Within SOGGA11, CaCd2Rb2Te4 in C2/m is found to have a mean electron mass of 0.32 electron masses.
SnGe2C in R3m (+2% biaxial strain in the (0001) plane, other dimensions held) was studied in PBEsol, where its density of states within about 0.2 eV of the Fermi level equals 0.074 states/eV per atom, its energy relative to the unstrained cell equals 10.16 meV/atom and its mean in-plane stress, positive in tension equals 4.048 GPa.
Within HSE06, Ni2W in Immm (remark: doubtful: it includes the strain energy of another functional's geometry) is found to have an energy of formation of 0.1 eV per atom.
Ag2GeHgS2Te2 in C2 was studied in HSE06, where its theoretical smallest direct gap equals 0.759 eV.
Within r²SCAN, Mg2Sn2Sr in I4/mmm (-1.2% strain applied along the [110] axis) is found to have a volume of 28 Å³ per atom.
Within r²SCAN, CoLu2Ni3 in R-3m is found to have a lowest optical phonon at the zone centre (negative if imaginary) of 105.5 cm⁻¹.
S3SeTiV in P3m1 was studied in r2SCAN+D3(BJ), where its bulk modulus equals 41 GPa.
IrNbPb in F-43m (constrained to the NbIrSn lattice) was studied in mBJ, where its theoretical smallest direct gap equals 1.263 eV.
Ca5MgS6 in C2/m was studied in SevenNet-0 (machine-learned potential) (remark: without LO-TO splitting), where its top optical phonon equals 271 cm⁻¹.
Within SevenNet-l3i5 (machine-learned potential), Au4HfMn in C2/m is found to have an energy of formation of -0.4 eV per atom.
ZrTa in P4/nmm was studied in HSE06 (remark: without LO-TO splitting), where its top optical phonon equals 180 cm⁻¹.
Within HSE06, MgPb3S6Sn2 in P3m1 (constrained to the MgPb3Sn2Se6 lattice) is found to have a theoretical smallest direct gap of 1.474 eV.
Within PBEsol, I6InK2Tl in R3 (remark: without LO-TO splitting) is found to have a top optical phonon of 126 cm⁻¹.
Within LDA, GaGeP in P3m1 is found to have a lowest optical phonon at the zone centre (negative if imaginary) of 63.59 cm⁻¹.
Within WC, B2FeTi in Amm2 is found to have a density of states within about 0.2 eV of the Fermi level of 0.480 states/eV per atom, a mean Fermi velocity of 2.628 10⁵ m/s, a spin polarisation near the Fermi level of 20.94 % and a largest spin moment on one atom of 1.637 μB.
Within PBEsol, CuHg2GaS4 in I-42m is found to have an elastic constant C44 of 31.84 GPa, a highest zone-centre vibration of the computed cell of 315.4 cm⁻¹, a Poisson's ratio (Hill average) of 0.353, a longitudinal speed of sound in a polycrystal of 4.013 km/s, a transverse speed of sound in a polycrystal of 1.914 km/s and an elastic Debye temperature of 230.3 K.
Cu2VZn in P4/mmm was studied in r²SCAN, where its resistivity at 300 K equals 16 μΩ cm.
Within HSE06, Ca3Zn3BiSb2H3 in R3 is found to have a theoretical smallest direct gap of 2.080 eV.
Within HSE06, MoTe6V2 in C2/m (remark: doubtful: it includes the strain energy of another functional's geometry) is found to have an energy of formation of -0.4 eV per atom.
Within optB88-vdW, AsCdSbSn in Cc is found to have a theoretical band gap of 0.0 eV.
Within TASK, Br2Cs2F4Te in I4/mmm (remark: doubtful) is found to have a mean electron mass of 1.09 electron masses.
Within r²SCAN, Cu10PtRh in C2/m is found to have an energy of formation of 0.0 eV per atom.
Within r²SCAN, Ag4HfMg in Cmmm (P = 3 GPa) is found to have a density of states within about 0.2 eV of the Fermi level of 0.374 states/eV per atom.
Within r²SCAN, Ag2AlSn in P4/mmm (remark: doubtful) is found to have a mean Fermi velocity of 11.44 10⁵ m/s.